{"compound": "D03 LaMg3(110) contact on orthorhombic calcium chloride (010)", "method": "r2SCAN+rVV10 with HSE06 band edges", "remark": "this method failed a lab check: a barrier's change between two metals on one substrate", "barrier height Φ_Bn [eV]": 2.24, "barrier height Φ_Bp [eV]": 4.80}
{"compound": "P6/mmm NbB2(0001) on P-3m1 SrZn2P2(0001)", "method": "r2SCAN+rVV10 with HSE06 band edges", "remark": "this method failed a lab check: a barrier's change between two metals on one substrate", "barrier height Φ_Bn [eV]": 0.55, "barrier height Φ_Bp [eV]": 0.90}
{"compound": "Ti3Ga/diamond(111) interface", "method": "r2SCAN with HSE06 band edges", "remark": "this method failed its lab check", "barrier height Φ_Bn [eV]": 3.80, "barrier height Φ_Bp [eV]": 1.50}
{"compound": "zirconium carbide/cadmium telluride (001) interface", "method": "r2SCAN with HSE06 band edges", "remark": "this method failed a lab check: a barrier's change between two contacts on one III–V crystal; this method failed a lab check: a barrier's change between two nitrides or other such compounds on Si or Ge", "barrier height Φ_Bn [eV]": 0.04, "barrier height Φ_Bp [eV]": 1.21}
{"compound": "beryllium(0001)/boron phosphide (110)", "method": "r2SCAN+rVV10 with HSE06 band edges", "barrier height Φ_Bn [eV]": 0.97}
{"compound": "orthorhombic hafnium monosilicide (210) contact on rhombohedral gallium oxide (01-12)", "method": "r2SCAN+rVV10 with HSE06 band edges", "remark": "this method failed a lab check: a barrier's change between two metals on one substrate", "barrier height Φ_Bn [eV]": 0.36, "barrier height Φ_Bp [eV]": 4.27}
{"compound": "orthorhombic AuSn4(001) contact on orthorhombic lanthanum borate (011)", "method": "r2SCAN+rVV10 with HSE06 band edges", "remark": "this method failed a lab check: a barrier's change between two metals on one substrate", "barrier height Φ_Bn [eV]": 4.02, "barrier height Φ_Bp [eV]": 2.71}
{"compound": "face-centered cubic palladium(110) contact on cubic aluminum phosphide (110)", "method": "r2SCAN+rVV10 with HSE06 band edges", "remark": "this method failed a lab check: a barrier's change between two metals on one substrate", "barrier height Φ_Bn [eV]": 1.06, "barrier height Φ_Bp [eV]": 1.20}